DFT results

## Hf2Ti2N4Br3Cl (Pm)
PBE+D3(BJ) results
V/N: 19.2 Å³/atom

## TiTaNbC3 (P3m1)
PBE results
remark: doubtful: it includes the strain energy of another functional's geometry
formation energy from the elements: -0.73 eV/atom